TASK predicts that Li_Si in low quartz (silica) (16.7% Li) (remark: doubtful: the cells may differ in a second way, such as a distortion that only some of them made, so their differences needn't come from the stated change) has a calculated largest spacing between adjacent energy levels near the Fermi level of 6.453 eV and a calculated HOMO-LUMO energy gap ΔEHL of 0.000 eV. Experimentally, undoped SiO2 (quartz, P3121) has a band gap of 9.0 eV (approximate).
HSE06+D3(BJ) gives Al substituting for Sn in Hf2SnS3Se3 in P3m1 (1 in 4) a calculated largest spacing between adjacent energy levels near the Fermi level of 0.735 eV and a calculated HOMO-LUMO energy gap ΔEHL of 0.000 eV.
HSE06 predicts that Sc_Y (site 2 of 3) in LaN6Y5 in #12 (1 in 20) has a calculated largest spacing between adjacent energy levels near the Fermi level of 1.068 eV and a calculated HOMO-LUMO energy gap ΔEHL of 1.068 eV.
r²SCAN gives BN in F-43m a calculated largest spacing between adjacent energy levels near the Fermi level of 4.978 eV and a calculated HOMO-LUMO energy gap ΔEHL of 4.978 eV. As measured, it has a band gap of 6.2 eV (zincblende, 298 K).